DFT results

According to r²SCAN+U, at the ground state's structure, K2NaAlP2 [Ibam, no. 72] has a predicted position of the Eu(II) 5d state below the host CB edge of 0.79 eV. At the r²SCAN+U, at the ground state's structure level, KCaP [Pnma, no. 62] shows a predicted position of the Eu(II) 5d state below the host CB edge of 0.38 eV. According to r²SCAN+U, at the ground state's structure, calcium cyanamide (CaCN2) [R-3m, no. 166] has a predicted position of the Eu(II) 5d state below the host CB edge of 0.52 eV. At the r²SCAN+U, at the ground state's structure level, KBa4B3N6 [R-3m, no. 166] shows a predicted position of the Eu(II) 5d state below the host CB edge of 0.39 eV. At the r²SCAN+U, at the ground state's structure level, CsBa2Br5 [P2_1/c, no. 14] shows a predicted position of the Eu(II) 5d state below the host CB edge of 0.91 eV. According to r²SCAN+U, at the ground state's structure, potassium aluminum tetrafluoride (KAlF4) [P4/mbm, no. 127] has a predicted position of the Eu(II) 5d state below the host CB edge of 1.38 eV. At the r²SCAN+U, at the ground state's structure level, hexagonal K2SiF6 [P63mc] shows a predicted position of the Eu(II) 5d state below the host CB edge of 1.24 eV. According to r²SCAN+U, at the ground state's structure, CaGeN2 [I-42d] has a predicted position of the Eu(II) 5d state below the host CB edge of 0.26 eV. At the r²SCAN+U, at the ground state's structure level, CsKSi2H6 [R-3m, no. 166] shows a predicted position of the Eu(II) 5d state below the host CB edge of 1.21 eV. According to r²SCAN+U ΔSCF estimate, KNaSiF6 [F-43m] (site: K) has a predicted position of the Eu(II) 5d state below the host CB edge of 0.53 eV. According to r²SCAN+U, at the ground state's structure, Sr3PO4N [P6_3mc, no. 186] has a predicted position of the Eu(II) 5d state below the host CB edge of 0.63 eV. At the r²SCAN+U, at the ground state's structure level, K5AlO4 [I222, no. 23] shows a predicted position of the Eu(II) 5d state below the host CB edge of 0.30 eV. At the r²SCAN+U, at the ground state's structure level, RbKSiF6 [F-43m, no. 216] shows a predicted position of the Eu(II) 5d state below the host CB edge of 0.96 eV. At the r²SCAN+U, at the ground state's structure level, K4Ca(CN2)3 [R-3m, no. 166] shows a predicted position of the Eu(II) 5d state below the host CB edge of 0.15 eV. According to r²SCAN+U, at the ground state's structure, beta-strontium bromide has a predicted position of the Eu(II) 5d state below the host CB edge of 1.14 eV. According to r²SCAN+U, at the ground state's structure, K3AlO3 [C2/m, no. 12] has a predicted position of the Eu(II) 5d state below the host CB edge of 0.20 eV. According to r²SCAN+U, at the ground state's structure, SrAlSiN3 [Cc] has a predicted position of the Eu(II) 5d state below the host CB edge of 1.11 eV. According to r²SCAN+U, at the ground state's structure, KCa(N3)3 [R-3m, no. 166] has a predicted position of the Eu(II) 5d state below the host CB edge of 0.78 eV.